HSE06 predicts that the Ti$_2$V$_3$C$_4$(001) surface in C2/m (19.0 Å thick film) has a calculated band gap E$_g$ of 0.00 eV.
PBEsol predicts that Ta$_2$NbVO$_{10}$ in P$\bar{4}$m2 (remark: doubtful) has a CBM effective mass of 0.64 m₀.
HSE06 gives the Ta$_3$W$_2$Mo(11$\bar{2}$0) surface in P3m1 (9.1 Å thick film) a calculated band gap E$_g$ of 0.00 eV.
r²SCAN gives a neutral Ge-on-Co antisite in PdPtCo2Ge2 in P4mm (24-atom cell) an average outward breathing displacement of the defect's nearest neighbours of 0.027 angstrom and a largest atomic shift in the host crystal of 0.278 angstrom.